Calculated properties

GaP (space group F-43m), interstitial Zn at the Ga core of the 30° Shockley partial, Burgers vector 1/6⟨112⟩, line along ⟨110⟩, glide plane (111), core structure: glide set, with its core atoms paired along the line, one defect per 15.4 Å of line by DFT (r2SCAN) → Zn nearest-neighbour distance at the dislocation core (q = 0) 2.32 Å, Löwdin charge on Zn at the dislocation core in charge state 0 1.29 e, distance from the dislocation core center to the most stable site, q = 0 3.1 Å, percentage excess in Voronoi volume, in the pristine core, at its preferred site in charge state 0 4.4 %